| Crystal | Space group | Case | Functional | Remark | Surface energy [J/m²] |
|---|---|---|---|---|---|
| SrAu₂SiSe₄ (010) surface | I222, #23 | 11.6 Å film | DFT (r2SCAN) | - | 0.38 |
| HfWN (112̄0) surface | P3m1, #156 | 7.8 Å film | DFT (PBEsol) | - | 2.66 |
| HfTi2N | Cmmm | (100) surface, 9.1 Å film | hybrid DFT (HSE06) | doubtful: it includes the strain energy of another functional's geometry | 2.07 |
| SrCoNi₂ (112̄0) surface | R3̄m, #166 | 8.0 Å film | mBEEF | doubtful: it includes the strain energy of another functional's geometry | 1.25 |
| Sc₂Cu₂Sn (110) surface | Cmmm, #65 | 7.9 Å film | DFT (r2SCAN) | - | 1.56 |
| Sr3CaZn2 | P4/mmm | (110) surface, 8.2 Å film | vdW-DF3-opt1 | doubtful: it includes the strain energy of another functional's geometry | 0.58 |
| InAl₂Sb₃ (010) surface | Cc, #9 | 20.0 Å film | DFT (PBEsol) | - | 0.54 |
| V₇Ru (100) surface | I4/mmm, #139 | 4.2 Å film | r2SCAN+SOC | doubtful: it includes the strain energy of another functional's geometry | 2.89 |
| ZrCuGa (100) surface | Pnma, #62 | 9.7 Å film | hybrid DFT (HSE06) | doubtful: it includes the strain energy of another functional's geometry | 2.12 |
| Fe4Ni | R-3m | (10-11) surface, 4.2 Å film | EAM (force field) | - | 1.64 |
| YSc₂Ni₃ (110) surface | P4/mmm, #123 | 4.5 Å film | HSE12s | doubtful: it includes the strain energy of another functional's geometry | 1.13 |
| Mg₂Zn₃STe₄ (112̄0) surface | R3m, #160 | 8.6 Å film | PET-OMat-S+D3(BJ) (machine-learned potential) | - | 0.46 |
| Mn₃Zn₂Ga₂ (100) surface | C2/m, #12 | 13.4 Å film | PET-OMat-S (machine-learned potential) | - | 1.15 |
| TiTaFeCo (110) surface | F4̄3m, #216 | 8.4 Å film | DFT-LDA | doubtful: it includes the strain energy of another functional's geometry | 2.37 |
| RhCo₃ (110) surface | P4/mmm, #123 | 5.4 Å film | MACE-MPA-0 (machine-learned potential) | - | 2.38 |
| Hf₃NbC₂Si₂ (112̄0) surface | P3m1, #156 | 8.0 Å film | hybrid DFT (HSE06) | doubtful: it includes the strain energy of another functional's geometry | 2.32 |
| Zr₄ZnSb (101) surface | P4/mcc, #124 | 8.6 Å film | DFT (PBEsol) | - | 1.59 |
| HfPtGe (001) surface | Pnma, #62 | 11.5 Å film | hybrid DFT (HSE06) | doubtful: it includes the strain energy of another functional's geometry | 2.33 |
| CaAgGe₂ (010) surface | P2₁/m, #11 | 6.4 Å film | r2SCAN+SOC | doubtful: it includes the strain energy of another functional's geometry | 0.74 |
| Ru2PtNiAl4 | P4/mmm | (110) surface, 6.4 Å film | vdW-DF3-opt1 | doubtful: it includes the strain energy of another functional's geometry | 2.09 |
| Y₂ZnIn (110) surface | Fm3̄m, #225 | 7.7 Å film | r2SCAN+SOC | - | 1.06 |
| ScIn₂AlN₄ (100) surface | I4̄, #82 | 4.8 Å film | PET-OMat-S (machine-learned potential) | - | 1.88 |
| PtPd₃ (112̄0) surface | P6̄m2, #187 | 6.8 Å film | optB88-vdW | doubtful: it includes the strain energy of another functional's geometry | 1.97 |
| Ti₂MoPd (110) surface | Fm3̄m, #225 | 8.8 Å film | DFT (r2SCAN) | - | 2.33 |